Within r2SCAN+U, the thallium molybdenum bromide Tl₂MoBr₄ (P4/mmm) is found to have a total magnetic moment per atom of 0.00 μB/atom. Within r2SCAN, Li2CaBeN2 (P-421m) is found to have a cell volume per atom of 12.1 Å^3/atom. Within r2SCAN, RaBa3Ta2O9 (P-3m1) is found to have a total magnetic moment per atom of 0.00 μB/atom. the silver indium chloride Ag₃InCl₆ (P3̄1c) was studied in r2SCAN+rVV10, where its total magnetic moment per atom equals 0.00 μB/atom. Within r2SCAN, the sodium gold oxide Na₃AuO₂ (P4₂/mnm) is found to have an electronic dielectric permittivity εel (r2SCAN meta-GGA) of 3.16. Co2Mn3O8 (Pmn21) was studied in r2SCAN+U, where its calculated minimum vertical gap between the valence and conduction bands equals 1.57 eV. Within evGW0 from PBE, IrSeBr (Pnma) is found to have a lowest direct quasiparticle bandgap at the evGW₀ level of 0.89 eV. TlBa2TaO6 (Fm-3m) was studied in r2SCAN+rVV10, harmonic, where its r2SCAN frequency of the lowest optical mode at Γ (negative values denote imaginary frequencies) equals -89 1/cm, its r2SCAN frequency of the highest-lying Γ phonon before the LO-TO correction equals 818 1/cm, its lowest r2SCAN vibrational frequency among modes that double the unit cell (negative for an imaginary mode) equals -46 1/cm, its r2SCAN imaginary soft-mode frequency (most negative value, 0 if none) equals -89 1/cm, its ω_max (r2SCAN) equals 818 1/cm and its octahedral rotation mode frequency (r2SCAN, negative means imaginary) equals -89 1/cm. Within r2SCAN, LaMg4Cu (P-62m) is found to have a total magnetic moment per atom of 0.00 μB/atom. Within r2SCAN, GdCoSi3 (I4mm) is found to have a cell volume per atom of 15.6 Å^3/atom. Within r2SCAN, indium monoselenide (Pnnm) is found to have a cell volume per atom of 27.7 Å^3/atom. the lithium niobium nitride LiNbN₂ (I4₁/amd) was studied in HSE06, where its calculated minimum vertical gap between the valence and conduction bands equals 0.64 eV.